First-principles data

Q: What does r²SCAN+rVV10 give for a slab model of the monoclinic Hf0.5Zr0.5O2 (010) surface (P21/c, free-standing, 6 cation layers) (Hf and Zr in alternate planes, with 2 HF taken up on each face per 27 Å² cell) (remark: not checked against measurements)?
A: The distance between cation planes 1 and 2, counting inward from the surface (average of top and bottom faces) is 2.606 Å, the distance between cation planes 2 and 3, counting inward from the surface (average of top and bottom faces) is 2.609 Å and the distance between cation planes 3 and 4, counting inward from the surface (average of top and bottom faces) is 2.604 Å.

Q: What does HSE06 on r²SCAN geometries give for an O atom (bonded to 2 Ga and 2 Zn; to 1 Ga and 2 Zn without the defect; 2.33 Å from the defect) at an O vacancy holding one H (charge +1; as H on metal; the missing O was bonded to 2 Ga and 2 Zn; nearest metals Zn at 1.6 Å, Zn at 2.2 Å, Ga at 2.3 Å, Ga at 2.6 Å and Ga at 3.5 Å) in a-InGaZnO4 model prepared by cooling at 3 K/ps (remark: such values missed their lab check; a learned potential made the glass)?
A: The oxygen-17 quadrupolar coupling C_Q is -1.32 MHz.

Task: estimate the r²SCAN+rVV10 result for bis(cyclopentadienyl)dimethylhafnium adsorbed on a full inhibitor layer of acetic acid (bound by AcOH + OH* → C2H3O2* + H2O; 6.7 per nm²) on amorphous HfO2 surface with an OH density of 6.7 nm⁻² (1.19 nm² cell) (remark: not checked against measurements; one patch of a glass that a learned potential made).
Answer: E_ads of the molecule (negative = bound) -0.82 eV

Q: What does optB88-vdW//rev-vdW-DF2 give for Ni/Si-terminated NiSi(111) with adsorbed NO (remark: the same calculation in rev-vdW-DF2 missed its lab check)?
A: The chemisorption or physisorption energy (negative if bound) is -2.85 eV and the formation energy E_f with respect to gaseous NH3, H2O and H2 is 1.25 eV.

Q: What does HSE06 on r²SCAN geometries give for an O atom (neighbours Ga at 1.88 Å (which has 4 O), Ga at 1.88 Å (3 O), Ga at 1.97 Å (5 O); 2.94 Å from the defect) at an O vacancy (charge +1; the missing O was bonded to 1 In and 2 Ga; nearest metals Ga at 1.8 Å, Ga at 2.0 Å, In at 2.1 Å, Ga at 3.6 Å and Ga at 3.6 Å) in amorphous InGaO_x (In/Ga = 1/5) (remark: a learned potential made the glass; this form is never the stable one in HSE06)?
A: The s-orbital spin population in the atom's PAW sphere is 0.005 electrons and the α minus β p-electron population in the atom's PAW sphere is 0.046 electrons.

Task: estimate the r2SCAN result for an O atom (neighbours Zn at 1.98 Å (which has 5 O), In at 2.07 Å (6 O), In at 2.08 Å (4 O); 2.6 Å from the defect) at an O vacancy holding one H (charge 0; as H on metal; the missing O was bonded to 3 In and 1 Zn; nearest metals Ga at 1.7 Å, In at 1.8 Å, In at 2.3 Å, Zn at 2.9 Å and In at 3.6 Å) in amorphous InGaZnO_x (In/Ga/Zn molar ratio 2/1/1) (remark: a learned potential made the glass; this form is never the stable one in HSE06).
Answer: s-orbital spin population in the atom's PAW sphere 0.006 electrons and α minus β p-electron population in the atom's PAW sphere 0.061 electrons

Task: estimate the ωB97X-D3(BJ) result for the gas-phase silylation Ir(Me-amd)(CO)2 + SiH4 → Ir(SiH3)(CO)2 + HMe-amd (HMe-amd: N,N'-dimethylacetamidine, Me-amd: N,N'-dimethylacetamidinate).
Answer: S(TS) − ΣS(isolated starting reactants) at 298 K and 1 bar for step 2 of 2 on the singlet path -157.4 J/(mol K) and ZPE(TS) − ΣZPE(separated reactants) for step 2 of 2 on the singlet path 1.3 kJ mol⁻¹

Q: What does r²SCAN+rVV10 give for a single copper atom on the (111) face of platinum (remark: this method missed its lab check on barriers; the program warned about an electronic state)?
A: The activation energy for adatom hopping along the easiest direction is 0.197 eV.

Task: estimate the ωB97M-V/SMD//B3LYP-D4 with 12 explicit outer waters result for aqueous-phase ligand substitution ([Cu(H2O)4]⁺ + C6H5N3 → [Cu(C6H5N3)(H2O)2]⁺ + 2 H2O) (ligand, in any protonation state: benzotriazole) (remark: this method missed its lab check; the method's mean absolute error on like measurements is 1.8 log units).
Answer: log K for binding at 25 °C 3.5 and Δ_rG⦵(25 °C) -19.8 kJ mol⁻¹

Task: estimate the ωB97M-V//ωB97X-D3(BJ) result for the gas-phase dissociation Zr(MeCp)Me⁺ → ZrMe⁺ + MeCp (remark: not checked against measurements).
Answer: dissociation energy at 0 K 5.03 eV

Q: What does ωB97M-V//ωB97X-D3(BJ) give for the gas-phase dissociative electron attachment e⁻ + CHF2 → CF2⁻ + H (remark: not checked against measurements)?
A: The E_th (thermochemical, 0 K) is 2.46 eV.

Task: estimate the HISS result for N_O in amorphous In-Zn oxide (In:Zn = 1:5) (at an O site originally bonded to Zn at 1.96 Å, Zn at 1.98 Å, Zn at 2.00 Å, In at 2.23 Å, Fermi level at the conduction band minimum, against ½N2 and ½O2) (remark: a learned potential made the glass; not checked against measurements, and a related check on crystals missed; a single hole may be bound too weakly; one site in one model).
Answer: energy of formation for charge state 0 4.77 eV

Task: estimate the LAK on r²SCAN geometries result for GaAs (F-43m) with 6.25% of the As atoms replaced by Si (1.4×10²¹ cm⁻³) (periodic array of neutral dopants, at the undoped r2SCAN lattice, no spin-orbit coupling) (remark: not checked against measurements).
Answer: depth of the Fermi level below the VBM (pristine host, same hole density, compensating jellium) 0.340 eV

Q: What does r²SCAN+rVV10 give for the band of the symmetric N-H stretch of hydrogen-bonded NH2 bonded to Si (one mode per cell) at the reacting site before the step N-MoF5* + N2H4 → N-MoF4(NHNH2)* + HF (earlier: MoF6 binds at N-H and loses F as HF; one surface proton had also moved) on (0001) face of beta-Si3N4 carrying 6.0 NH2 sites and 6.0 NH sites per nm² (1.5 nm² cell)?
A: The mean internuclear distance r of the bonds taking part in the stretch is 1.013 Å, the Cartesian IFC between the bonded atoms in the bond direction is 41.2 eV/Å² and the H···N hydrogen-bond length is 2.18 Å.

Task: estimate the RPBE ΔSCF on r²SCAN+rVV10 geometries result for an N atom (in H6NSi3; bonded to 3 Si) of reacted trisilylamine (split into H6NSi3 (on Mo and O) and 3 × H (on Mo)) on p(2×1)-O/Mo(110) (0.5 ML, threefold hollow) (coverage 0.89 per nm²) (remark: its lab check passed, but had no case like this; other products may be lower).
Answer: N 1s core-level binding energy (CLBE, Fermi-level reference, aligned to one measured peak) 397.65 eV

Q: What does PBEsol give for the band of the antisymmetric N-C stretch of CH3 bonded to N (mixed with the rock of CH3 bonded to N; the higher in wavenumber of 2 such; one mode per cell) at the reacting site before the step O-Hf(C5H5)(NMe2)2* → O-HfH(C5H5)(NMe2)* + MeN=CH2 (earlier: HfCp(NMe2)3 binds at O-H and loses NMe2 as HNMe2) on α-cristobalite SiO2(101) surface with 4.9 single silanol groups per nm² (1.6 nm² cell) (remark: such values missed their lab check in r2SCAN+rVV10)?
A: The harmonic vibrational frequency is 1171 cm^-1.

Task: estimate the r2SCAN result for a Zn atom (bonded to 4 O at 1.91 to 2.07 Å) in amorphous InGaZnO_x (In/Ga/Zn molar ratio 5/1/6) (defect-free, quenched sample 2) (remark: such values missed their lab check; a learned potential made the glass).
Answer: C_Q (e²qQ/h) of ⁶⁷Zn 30.9 MHz and EFG asymmetry parameter η 0.42

Q: What does transition-state theory on optB88-vdW//r²SCAN+rVV10 give for HfI4 adsorbed on bare cubic TaN(100), distorted (1.54 nm² cell) (remark: not checked against measurements; a structure isn't fully relaxed; its electronic state is in doubt; the ideal slab's distortion is peculiar to this cell)?
A: The E_a(molecular desorption, 250 °C) in the Arrhenius rate law is 3.95 eV, the log10 k_des (k_des in s⁻¹) for desorption of the intact molecule at 150 °C is -28.2, the log10 k_des (k_des in s⁻¹) for desorption of the intact molecule at 250 °C is -19.2, the log10 k_des (k_des in s⁻¹) for desorption of the intact molecule at 350 °C is -13.1 and the log10 k_des (k_des in s⁻¹) for desorption of the intact molecule at 450 °C is -8.7.

Q: What does CCSD(T)//ωB97X-D3(BJ) give for the gas-phase dissociative ionization e⁻ + BCl2(NEtMe) → BCl(NEtMe)⁺ + Cl + 2 e⁻ (remark: not checked against measurements)?
A: The E_th (thermochemical, 0 K) is 11.42 eV.

Task: estimate the ωB97M-V/C-PCM//B3LYP-D4 result for the aqueous cleavage of the Si-Br bond of SiH2(SiH3)-Br (a cluster model of silicon after a halogen's etch) by OH⁻ (3 further explicit waters, etchant at 1 mol/L, direct path with no adduct) (remark: this method missed its lab check).
Answer: Gibbs free energy of the reactant complex relative to the separated reactants at 25 °C 34.9 kJ mol⁻¹ and Gibbs free energy change from the separated reactants to the product complex at 25 °C -113.3 kJ mol⁻¹

Q: What does r²SCAN + T-matrix and Boltzmann transport give for Mg on the Al site in AlAs (charge -1, no free-carrier scattering) (remark: this method missed its lab check on dopants that give free carriers; the defect's scattering is probably a little low)?
A: The defect concentration for a 10% reduction in lattice thermal conductivity at 300 K is 8.7e+18 cm^-3 and the defect concentration for a 50% reduction in lattice thermal conductivity at 300 K is 1.3e+20 cm^-3.

Task: estimate the optB86b-vdW on r²SCAN geometries result for Si impurity in TaC in #225 (rich limits set by the pure elements or spontaneous vacancies, ignoring other compounds) (remark: the same calculation in r2SCAN missed its lab check; this route is in doubt).
Answer: equilibrium activation energy Q for diffusion via Ta vacancies in the Ta-rich limit, measured from its lowest-energy site 7.45 eV and C-rich equilibrium activation enthalpy of diffusion via V_Ta, with its most stable site as the zero of energy 6.85 eV

Q: What does r²SCAN+rVV10 give for a single layer of SnS-type SnS (at +4% strain along the armchair axis with the other axis held, uniform polarization reversal at fixed lattice, s is the path length over all atoms) (remark: not checked against measurements)?
A: The armchair-direction polar displacement of the metals at reaction coordinate s = 0.16 Å is 0.43 Å, the armchair-direction polar displacement of the metals at reaction coordinate s = 0.35 Å is 0.33 Å, the armchair-direction polar displacement of the metals at reaction coordinate s = 0.56 Å is 0.17 Å, the armchair-direction polar displacement of the metals at reaction coordinate s = 0.8 Å is 0.04 Å and the armchair-direction polar displacement of the metals at reaction coordinate s = 1.01 Å is 0.00 Å.

Q: What does HSE06 give for a Si vacancy near the interface of pseudomorphic Si0.5Ge0.5 on Si(001) (2.0 Å into the Si from interface 1, at a site bonded to 4 Si) (remark: one site in one model; this method missed its lab check)?
A: The 29Si isotropic hyperfine interaction at the main spin-bearing atom, charge state -1 is -387.0 MHz.